DFT results

## Pt2P3N (P2_1)
DFT-PBEsol results
remark: doubtful: the gap is so narrow that the bands may be inverted
electron effective mass: 0.46 m_e

## BaGa2Ge2 (I4/mmm), using the BaSn2Ge2 cell parameters
DFT (r2SCAN) results
resistivity times mean free path, ρλ (along c): 27.37 10⁻¹⁶ Ω m²